| compound | symmetry | case | functional | result | experimental value |
|---|---|---|---|---|---|
| low quartz (SiO$_2$) | - | ε$_{biax}$ = +2% in the (0001) plane | DFT-PBEsol | unit-cell edge length a 5.058 Å; unit-cell parameter c 5.439 Å; mass density 2.484 g/cm^3; average nearest-neighbor distance 1.622 Å; shortest O–neighbor distance in the first coordination shell 1.622 Å; longest O–X distance (X = first-shell neighbor) 1.624 Å | unstrained SiO2 (quartz, P3121): a = 4.913, c = 5.405 Å (298 K); unstrained SiO2 (α-quartz (low quartz), P3121): density 2.65 g/cm³ |
| tetragonal CoAgAl$_2$ intermetallic | P4/mmm | -1% strain applied along the [001] axis | DFT-PBEsol | N(E) within ~0.2 eV of E$_F$ 0.352 states/eV per atom; average band velocity magnitude at E$_F$ 5.793 10⁵ m/s; spin polarisation in the vicinity of the Fermi level -0.09 %; maximum local spin moment 0.520 μ_B | - |